DFT results

Ti₃VC₄ (R3̄m) / DFT-r2SCAN / bulk modulus: 278 GPa
P63mc AlN(10-10) on I4/m CsAgO(101), fit 3 / r²SCAN+rVV10 with HSE06 band edges / valence band offset of AlN with respect to CsAgO: -0.835 eV / conduction band offset of AlN with respect to CsAgO: 2.08 eV
P213 RhSi(100) on P21/c HfO2(11-1) / r²SCAN+rVV10 / minimum interfacial distance: 1.69 Å / interface dipole Δ: 0.644 eV
Pt/GaAs(110) / DFT-r2SCAN / specific interface energy γ_i: -0.862 J/m2
Cmcm TaB(001) on Cmcm VB(010) / r²SCAN+rVV10 / interface separation energy: 5.48 J/m2 / minimum interfacial distance: 2.13 Å / work function difference (TaB minus VB): -0.236 eV
P63mc AlN(10-10) on Pm-3m CsPbF3(100) / r²SCAN+rVV10 with HSE06 band edges / valence band offset of AlN with respect to CsPbF₃: -1.11 eV / conduction band offset of AlN with respect to CsPbF₃: 1.77 eV
tetragonal HfO₂(100) on top of InSe(0001) (P6₃/mmc), lattice match 2 / r²SCAN+rVV10 with HSE06 band edges / valence band offset of HfO₂ with respect to InSe: -1.15 eV / conduction band offset of HfO₂ with respect to InSe: 4.03 eV
HfCoNi₂Be₂ (Cmmm) / DFT-r2SCAN / highest magnetic moment on any atom: 0.83 Bohr magnetons / saturation magnetisation μ_0M_s: 0.00 T / absolute value of the spin polarization at E_F: 0.00 % / magnetic energy difference ΔE = E_other − E_FM (lowest-energy other order): -13.8 meV per magnetic atom
Mg₃Zn₃In₂N₂S₆ (Pca2₁) / an estimate of the branch point (r²SCAN) / branch-point energy relative to the valence band maximum: 1.72 eV
Y₆C₂N (C2/m) / r²SCAN+rVV10 / cell volume per atom: 22.1 Å³/atom
film of Mg₂Si(110) on RbLaO₂(0001), lattice match 4 / r²SCAN+rVV10 / interface separation energy: 0.218 J/m2 / minimum interfacial distance: 3.68 Å / interface dipole Δ: 1.80 eV
amorphous Ta2O5 on GaN / r²SCAN with hybrid band edges (remark: a learned potential made the glass; this method failed a lab check: barrier for electrons) / conduction band offset (Ta₂O₅ relative to GaN): 1.35 eV
film of Gd₃BiO₃(100) on BaHfN₂(001) / r²SCAN+rVV10 / interface separation energy: 1.08 J/m2 / minimum interfacial distance: 2.30 Å / interface dipole Δ: 2.76 eV
TiTaC2 (R-3m) / DFT-r2SCAN / cell volume per atom: 10.7 Å³/atom
film of NaI(100) on ZnTe(110) / r²SCAN+rVV10 / interface separation energy: 0.156 J/m2 / minimum interfacial distance: 3.03 Å / interface dipole Δ: -0.520 eV
AlNbO₄(001) on top of OsAs₂(010) / r²SCAN+rVV10 with HSE06 band edges / valence band offset of AlNbO₄ with respect to OsAs₂: -2.53 eV / conduction band offset of AlNbO₄ with respect to OsAs₂: 1.33 eV